- WRh3 (P63/mmc), Rh 3d core level, reference: rhodium, in space group 225: DFT (r2SCAN) BE relative to E_F 307.45 eV, core-level shift 0.25 eV, initial-state core-level shift 0.14 eV, final-state contribution to the core-level shift 0.10 eV
- delta-TaN, N 1s core level: hybrid DFT (HSE06) BE relative to E_F 398.10 eV
- Ti4ON3 (Pm-3m), N 1s core level, reference: TiN, in space group 225: DFT (r2SCAN) BE relative to E_F 397.28 eV, core-level shift 0.11 eV, initial-state core-level shift 0.13 eV, final-state contribution to the core-level shift -0.01 eV
- Ti-Pd compound Ti2Pd3 (Cmcm), Ti 2p core level, reference: titanium, in space group 194: DFT (r2SCAN) BE relative to E_F 454.52 eV, core-level shift 0.72 eV, initial-state core-level shift 0.87 eV, final-state contribution to the core-level shift -0.15 eV
- platinum germanide (Pt3Ge) (I4/mcm), Ge 3d core level, reference: germanium, in space group 227: DFT (r2SCAN) BE relative to E_F 29.87 eV, core-level shift 0.51 eV, initial-state core-level shift 0.75 eV, final-state contribution to the core-level shift -0.23 eV
- α-Ta5Si3 (I4/mcm), Ta 4f core level, reference: tantalum, in space group 229: DFT (r2SCAN) BE relative to E_F 22.34 eV, core-level shift 0.74 eV, initial-state core-level shift 0.63 eV, final-state contribution to the core-level shift 0.11 eV
- Ca-Ga-Al compound CaGa3Al (I4mm), Al 2p3/2 core level: hybrid DFT (HSE06) BE relative to E_F 72.72 eV
- B2 AlNi (Pm-3m), Al 2p core level, reference: aluminium, in space group 225: DFT (r2SCAN) BE relative to E_F 72.41 eV, core-level shift -0.29 eV, initial-state core-level shift -0.73 eV, final-state contribution to the core-level shift 0.44 eV
- AgPSe (Pnma), Ag 3d core level, reference: silver, in space group 225: DFT (r2SCAN) BE relative to E_F 368.34 eV, core-level shift 0.04 eV, initial-state core-level shift -0.48 eV, final-state contribution to the core-level shift 0.52 eV
- yttrium tungsten germanide (YWGe3) (P63/mmc), W 4f7/2 core level: hybrid DFT (HSE06) BE relative to E_F 31.24 eV
- barium iridium oxide (BaIr2O6) (P-31m), Ir 4f core level, reference: iridium, in space group 225: DFT (r2SCAN) BE relative to E_F 61.77 eV, core-level shift 0.97 eV, initial-state core-level shift 1.08 eV, final-state contribution to the core-level shift -0.11 eV
- yttrium scandium oxide (Y3ScO) (Pm-3m), Y 3d core level, reference: yttrium, in space group 194: DFT (r2SCAN) BE relative to E_F 155.71 eV, core-level shift -0.09 eV, initial-state core-level shift -0.09 eV, final-state contribution to the core-level shift 0.00 eV
- yttrium boride (YB6) (Pm-3m), Y 3d5/2 core level: hybrid DFT (HSE06) BE relative to E_F 156.72 eV
- Hf2S (P63/mmc), Hf 4f core level, reference: hafnium, in space group 194: DFT (r2SCAN) BE relative to E_F 14.74 eV, core-level shift 0.54 eV, initial-state core-level shift 0.53 eV, final-state contribution to the core-level shift 0.01 eV
- Nb-Rh compound Nb3Rh (Pm-3n), Rh 3d core level, reference: rhodium, in space group 225: DFT (r2SCAN) BE relative to E_F 307.55 eV, core-level shift 0.35 eV, initial-state core-level shift 0.16 eV, final-state contribution to the core-level shift 0.19 eV
- yttrium iridium silicide (YIrSi) (Pnma), Y 3d core level, reference: yttrium, in space group 194: DFT (r2SCAN) BE relative to E_F 155.54 eV, core-level shift -0.26 eV, initial-state core-level shift -0.76 eV, final-state contribution to the core-level shift 0.51 eV
- V-phase AlSc2Si2, Sc 2p core level, reference: scandium, in space group 194: DFT (r2SCAN) BE relative to E_F 398.63 eV, core-level shift 0.33 eV, initial-state core-level shift 0.06 eV, final-state contribution to the core-level shift 0.27 eV
- η-AuSn4 (Ccce), Sn 3d5/2 core level: hybrid DFT (HSE06) BE relative to E_F 482.53 eV
- Cr-Au compound CrAu4 (I4/m), Au 4f core level, reference: gold, in space group 225: DFT (r2SCAN) BE relative to E_F 84.15 eV, core-level shift 0.15 eV, initial-state core-level shift 0.11 eV, final-state contribution to the core-level shift 0.04 eV
- AlFe2B2 MAB phase, Fe 2p core level, reference: LaFePO, in space group 129: DFT (r2SCAN) BE relative to E_F 707.46 eV, core-level shift 0.66 eV, initial-state core-level shift 0.43 eV, final-state contribution to the core-level shift 0.23 eV
- Cr-Rh compound CrRh3 (Pm-3m), Rh 3d core level, reference: rhodium, in space group 225: DFT (r2SCAN) BE relative to E_F 307.01 eV, core-level shift -0.19 eV, initial-state core-level shift -0.20 eV, final-state contribution to the core-level shift 0.01 eV
- cubic NbC, C 1s core level: hybrid DFT (HSE06) BE relative to E_F 282.60 eV
- yttrium palladium silicide (YPdSi) (Pmmn), Pd 3d core level, reference: palladium, in space group 225: DFT (r2SCAN) BE relative to E_F 336.90 eV, core-level shift 1.82 eV, initial-state core-level shift 1.12 eV, final-state contribution to the core-level shift 0.70 eV
- rock-salt TiN (Fm-3m), N 1s core level: hybrid DFT (HSE06) BE relative to E_F 397.01 eV
- NiCu3 (Pm-3m), Ni 2p core level, reference: NiAl, in space group 221: DFT (r2SCAN) BE relative to E_F 851.69 eV, core-level shift -1.11 eV, initial-state core-level shift -0.89 eV, final-state contribution to the core-level shift -0.22 eV
- Ni-Pt compound Ni3Pt (I4/mmm), Pt 4f core level, reference: platinum, in space group 225: DFT (r2SCAN) BE relative to E_F 71.74 eV, core-level shift 0.67 eV, initial-state core-level shift 0.29 eV, final-state contribution to the core-level shift 0.38 eV
- yttrium rhodium silicide (YRh2Si2) (I4/mmm), Rh 3d core level, reference: rhodium, in space group 225: DFT (r2SCAN) BE relative to E_F 307.62 eV, core-level shift 0.42 eV, initial-state core-level shift 0.06 eV, final-state contribution to the core-level shift 0.37 eV
- L12 FeNi3 (Pm-3m), Ni 2p core level, reference: NiAl, in space group 221: DFT (r2SCAN) BE relative to E_F 852.49 eV, core-level shift -0.31 eV, initial-state core-level shift 0.32 eV, final-state contribution to the core-level shift -0.63 eV
- Y-Pd compound YPd (Cmcm), Pd 3d core level, reference: palladium, in space group 225: DFT (r2SCAN) BE relative to E_F 336.62 eV, core-level shift 1.54 eV, initial-state core-level shift 0.82 eV, final-state contribution to the core-level shift 0.71 eV
- chromium carbide (Cr3C2) (Pnma), Cr 2p core level, reference: chromium, in space group 229: DFT (r2SCAN) BE relative to E_F 573.97 eV, core-level shift -0.29 eV, initial-state core-level shift -0.11 eV, final-state contribution to the core-level shift -0.18 eV
- Ni2SnP (Pnma), Sn 3d core level, reference: white tin, in space group 141: DFT (r2SCAN) BE relative to E_F 485.04 eV, core-level shift 0.14 eV, initial-state core-level shift -0.02 eV, final-state contribution to the core-level shift 0.16 eV
- calcium iridium oxide (Ca4Ir6O19) (I23), O 1s core level, reference: IrO2, in space group 136: DFT (r2SCAN) BE relative to E_F 528.74 eV, core-level shift -1.26 eV, initial-state core-level shift -1.34 eV, final-state contribution to the core-level shift 0.07 eV